Computed values

| Crystal | Case | Functional | Remark | Average bulk-based EA of the two surfaces [eV] |
|---|---|---|---|---|
| free-standing Hf0.5Zr0.5O2 slab (parent phase: tetragonal P42/nmc, orientation: (100), cation layers: 8) | Miller indices referred to a 3.6 × 3.6 × 5.2 Å cell, alternating Hf and Zr planes, 1 O replaced by NH per 37 Å² cell on each surface | HSE06 on r2SCAN+rVV10 geometries | not checked against measurements; it may have no barrier to the lower form; sensitive to the arrangement of H; only metastable; the k-mesh can miss a band edge | 1.27 |